[r2SCAN] ZrPI, 2D sheet: lowest q = 0 optical phonon frequency ν_opt (minus sign if imaginary) = 82.40 cm^-1
[LDA] yttrium aluminum oxide (YAl3O6) (#146): lowest q = 0 optical phonon frequency ν_opt (minus sign if imaginary) = 166.2 cm^-1, mean high-frequency relative permittivity = 3.725
[PET-MAD-S 1.6+D3(BJ) (machine-learned potential)] CuBiPCl (#156): lowest q = 0 optical phonon frequency ν_opt (minus sign if imaginary) = 52.49 cm^-1
[PET-OMAD-S (machine-learned potential)] tantalum niobium tungsten sulfide (TaNbW2S8) (#65): lowest q = 0 optical phonon frequency ν_opt (minus sign if imaginary) = 50.45 cm^-1